Formula  Method  Result
F-43m CdTe(110) deposited on I4/mmm Ba2ZrS4(001)  r2SCAN+rVV10  work of separation 0.33 J/m²; shortest distance across the interface 2.60 angstrom; potential step due to the interface dipole 1.23 eV
Cd(0001)/Sr-ended SrMoO3(001) (cubic perovskite type)  r2SCAN+rVV10  work of separation 0.84 J/m²; work of adhesion (lesser of the work of separation and twice the metal surface energy) 0.84 J/m²; wetting angle θ 34 °